Simulation summary

Crystal & Space group & Case & Theory & Remark & Result \\
\hline
amorphous HfO2 with 6.7 OH per nm² & - & reaction C6H6N* + H* → aniline at a full inhibitor layer of aniline (bound by aniline + OH* → C6H6N* + H2O; 4.2 per nm²), 1.19 nm² cell & rev-vdW-DF2//r2SCAN+rVV10 & r2SCAN+rVV10 missed its lab check on layers' densities and losses; one patch of a glass that a learned potential made; other bonds change too & reaction energy (to the separated products) 0.84 eV; desorption energy of the gaseous product 1.27 eV \\
the gas-phase dissociative electron attachment e⁻ + SeOCl → SeCl + O⁻ & - & - & ωB97M-V//ωB97X-D3(BJ) & not checked against measurements & thermochemical threshold energy at 0 K 2.37 eV \\
sp²-bonded amorphous BN with a single Sn interstitial & - & charge +1, mean over cells' lowest sites & r2SCAN & the glass is a bond-switching model; charge or spin leaves the guest in some cells & Bader charge of Sn 1.03 e; net spin moment 1 μB \\
La_Hf + V_O complex at the (100)-plane 180° domain wall in Pca2₁ orthorhombic Hf0.5Zr0.5O2 & - & with the tetragonal pattern reversed and the polar layers in register, cations ordered in planes that alternate along c, charge +1, defect at (0, 0, 0) and (0.25, -0.25, -0.25) of the non-polar parent's cell, 3-fold O site, one defect per 51 Å² of wall & HSE06 on r2SCAN+rVV10 geometries & not checked against measurements; the defect partly reverses its neighbours; the defect changes its form as the wall passes; uncorrected for its images' field, which can attract the wall & size of its energy difference between the two domains 0.129 eV \\
bare silicon (001) wafer surface, 2×1 reconstructed & - & reaction SiCl2(g) → SiCl2* (addition to dangling bonds; the Si atom bridges the two sites) at neighbouring atoms of two dimers in one row (bare Ge and bare Ge), 2.36 nm² cell & r2SCAN+rVV10 & a state with two lone dangling bonds may have a lower, spin-polarized form & length of the new Si-Ge bond in the product (shorter of two) 2.44 Å; length of the new Si-Ge bond in the product (longer of two) 2.46 Å \\
adsorbed H2Se on a bare α-Al2O3 (0001) surface & - & coverage 0.73 per nm², reacted: split into SeH (on Al) and H (on O), 1 Se-H bond opened & RPBE-D3//r2SCAN+rVV10 & not checked against measurements; other products may be lower & reactive adsorption energy from the gas (negative if exothermic) -1.65 eV \\
diamond cubic silicon & - & vanadium interstitial defect, charge +2, 3 unpaired electrons & PBEsol (partly with r2SCAN force constants) + T-matrix & not checked against measurements; leaves out scattering by the defect's spin or reorientation & resonant phonon-scattering frequency 6.5 THz \\
Si substituting for Sc at the coincidence interface of Al3Sc(111) with O-terminated α-quartz SiO2(0001) & - & one solute atom per 0.87 nm², matched at 3:4 surface cells, rotated by 30°, SiO2 strained by 1.7% and 1.7% & RPBE & not checked against measurements; an idealized interface, with no sites tried inside the SiO2; the partner has distorted; a lower structure may exist; the solute relaxes over 1 Å off that site & segregation energy from a substitutional site in bulk Al3Sc (negative if bound) (most stable site) -1.69 eV \\
short-circuited Pt(001)/PbTiO3(001)/Pt(001) capacitor with a tetragonal P4mm film & - & 13 cation planes thick, ending in TiO2, fcc Pt strained to fit the film, abrupt single-domain model & spin-polarized r2SCAN+rVV10 on geometries relaxed without spin & the same calculation in r2SCAN+rVV10 missed its lab check; a band edge is near the Fermi level in r2SCAN+rVV10, so carriers may spill into the film; includes any change in the interface's bonding & change in the electron barrier on polarization switching (pointing away from the electrode minus toward it) 0.53 eV \\
Co adatom on freestanding h-BN monolayer with a B vacancy, biaxially stretched by 4% & - & - & r2SCAN+rVV10 & this method missed its lab check & binding energy (at its deepest site, against the free atom, positive if bound) 8.69 eV; energy relative to bulk Co (at its deepest site) -3.79 eV; energy relative to an adatom on the pristine sheet (at its deepest site) -7.78 eV \\
amorphous In-Ga-Zn-O (In:Ga:Zn = 1:2:1) & - & O atom (bonded to 2 In and 1 Ga; 2.39 Å from the defect) at interstitial H (charge -1; as a hydroxyl; nearest metals Ga at 2.4 Å, In at 2.5 Å, Ga at 3.0 Å, In at 3.3 Å and Ga at 3.3 Å) & HSE06 on r2SCAN geometries & such values missed their lab check; a learned potential made the glass; metals trap two of the electrons, and in HSE06 such forms are almost never as stable as charge +1; includes a lasting rearrangement of the glass & quadrupole coupling C_Q of ¹⁷O 5.91 MHz \\
cyclo[CH2CH2CHCHCH]* dissociation to CpH* and H* over Al/Rh-terminated RhAl(110) & - & - & rev-vdW-DF2 & - & C-H distance in the transition state (breaking bond) 1.56 Å; magnitude of the transition state's imaginary frequency (rigid slab) 586 cm-1; net Bader charge on the adsorbate in the transition state -0.18 e; zero-point correction to the forward barrier -0.17 eV \\
an NbOI2-type monolayer of NbOBr2 & - & at +2% biaxial strain, relaxed from a polar start & r2SCAN & not checked against measurements & valence band maximum relative to the vacuum above -5.885 eV; conduction band minimum relative to the vacuum above -4.660 eV \\
dissociative electron attachment to gas-phase RuF2Cl yielding RuFCl⁻ + F & - & - & PBE0-D3(BJ)//ωB97X-D3(BJ) & not checked against measurements & thermochemical threshold energy at 0 K 1.23 eV \\
alpha-quartz silica & P3221, no. 154 & arsenic on the silicon site adjacent to a silicon monovacancy, charge 0, spin 1/2, about C1 symmetry, nucleus: Si with 4 O at 1.60 to 1.62 Å, 3.6 Å from the atom with the most spin & r2SCAN on HSE06 geometries & - & net spin on the atom (in its Voronoi cell) 0.000 electrons \\
bare Ru(0001) surface & - & reaction [C4H9S]* + Hf(NO3)4 → NO3* + [C4H9S]Hf(NO3)3 at a full inhibitor layer of butanethiol (bound by BuSH → C4H9S* + ½ H2; 5.7 per nm²), 1.57 nm² cell & optB88-vdW//r2SCAN+rVV10 & not checked against measurements; from a constrained structure, not a true saddle; the adsorbed precursor is ionized, so this holds only at about one per cell & activation barrier (from the adsorbed state) 4.12 eV \\